Ru3CoAgAl5 (Cm, no. 8), neutral aluminum vacancy (V_Al) (next to 2 Ag, 4 Al, 1 Co and 3 Ru), 30-site supercell, all Δμ = 0 relative to the elemental phases by r2SCAN meta-GGA => energy of formation 1.85 eV
Mn4CrO8 (C2/m, no. 12), neutral manganese vacancy (V_Mn) (site 1 of 3), 26-site supercell, all Δμ = 0 relative to the elemental phases by r2SCAN+rVV10 (remark: not the ground state) => energy of formation 4.09 eV
Ti10ZnSb5 (C2), neutral Sb vacancy (next to 10 Ti), 32-atom cell, from the pure elements by r2SCAN meta-GGA => energy of formation 4.09 eV
InCrS3, neutral S vacancy (next to 1 Cr and 2 In) in a sheet, 20-atom cell, from the pure elements by r2SCAN meta-GGA => energy of formation 1.84 eV
Ga5Al3P5As3 (P1), neutral F interstitial, 32-atom cell, from the pure elements by DFT-LDA (remark: doubtful: it includes the strain energy of another functional's geometry) => energy of formation -2.76 eV
Ti8N4O (P-4m2, no. 115), neutral titanium vacancy (V_Ti) (next to 3 N and 1 O), 26-site supercell, all Δμ = 0 relative to the elemental phases by DFT (PBEsol) => energy of formation 3.12 eV
Nb6RhNi (Pm-3, no. 200), neutral nickel on the rhodium site (Ni_Rh), 32-site supercell, all Δμ = 0 relative to the elemental phases by DFT (PBEsol) => energy of formation 0.92 eV
NaSrCuF6 (P312, no. 149), neutral argon at an interstitial site (Ar_i), 27-site supercell, all Δμ = 0 relative to the elemental phases by DFT (PBEsol) => energy of formation 1.24 eV
IrCo2Ni (I-4m2, no. 119), neutral iridium vacancy (V_Ir), 32-site supercell, all Δμ = 0 relative to the elemental phases by r2SCAN meta-GGA => energy of formation 2.04 eV
InAl3B2P6 (P1, no. 1), neutral boron vacancy (V_B) (site 2 of 2), 24-site supercell, all Δμ = 0 relative to the elemental phases by HSE06 hybrid DFT (remark: doubtful: it includes the strain energy of another functional's geometry) => energy of formation 1.28 eV
NbVI6 (P-31m), neutral Nb-on-I antisite, 24-atom cell, from the pure elements by r2SCAN+D3(BJ) => energy of formation 4.08 eV
InAl5PAs5 (P1, no. 1), neutral interstitial indium (In_i), 36-site supercell, all Δμ = 0 relative to the elemental phases by DFT (PBEsol) (remark: doubtful) => energy of formation 3.79 eV
Y2PtGa8 (P4/mmm, no. 123), neutral platinum vacancy (V_Pt), 44-site supercell, all Δμ = 0 relative to the elemental phases by HSE06 hybrid DFT (remark: doubtful: it includes the strain energy of another functional's geometry) => energy of formation 3.05 eV
V6IrGa (Pm-3, no. 200), neutral vanadium on the iridium site, 32-site supercell, all Δμ = 0 relative to the elemental phases by HSE06 hybrid DFT (remark: doubtful: it includes the strain energy of another functional's geometry) => energy of formation 2.25 eV
CuO (I4/m), neutral Cu vacancy, 32-atom cell, O-rich by r2SCAN+D3(BJ) => energy of formation -0.08 eV
Ca4MgS5 (Immm, no. 71), neutral interstitial calcium (Ca_i), 30-site supercell, all Δμ = 0 relative to the elemental phases by MACE-MPA-0+D3(BJ) (machine-learned potential) => energy of formation 1.11 eV